DFT results

At the LDA level, C1 Mg2 Sc6 in Fm3̄m shows a Poisson's ratio (Hill average) of 0.326.